HSE gives SrAgC2O6 (space group C2/c, monoclinic) a calculated band gap of 1.4 eV.
r2SCAN+rVV10 predicts that PbCa3Po4 (space group Pmmm, orthorhombic) has an energy separation ΔE to the next valence band of 0.75 eV.
r²SCAN predicts that gamma-calcium orthogermanate has an electron density-of-states effective mass of 0.47 mₑ, an electron effective density of states (Nc) at 300 K of 8.1e+18 cm⁻³, an energy distance from the lowest conduction band to the next of 1.19 eV, a hole effective mass of 5.0 mₑ, a hole DOS effective mass of 7.9 mₑ and a N_v at 300 K of 5.5e+20 cm⁻³.
r²SCAN gives IrLi3O4 (space group C2/m, monoclinic) a per-atom electron population of the occupied Ir(5d) states of 6.4, a centroid of the occupied Ir 5d PDOS (E_VBM = 0) of -4.05 eV, a per-atom electron population of the occupied O(2p) states of 5.0 and a centroid of the occupied O 2p PDOS (E_VBM = 0) of -3.41 eV.
r²SCAN gives Cu3S2F2 (space group P2_1/c, monoclinic) an incompressibility of 56 GPa.
r²SCAN gives Ga2FeY6 (space group P-62m, hexagonal) a magnetic moment per atom of 0.0 μB/atom.
r²SCAN predicts that BaPt3AuGa (space group P-6m2) has an average Ba Bader charge of 1.37 e, an average Pt Bader charge of -0.57 e, an average Au Bader charge of -0.30 e and an average Ga Bader charge of 0.64 e.
r²SCAN gives Cu4SrP2 (space group R-3m, rhombohedral) a σ_abs/V for a small spherical nanoparticle in water at λ = 400–700 nm of 14 μm²/μm³ and a σ_abs/V for a small spherical nanoparticle in water at λ = 700–1350 nm of 3.0 μm²/μm³.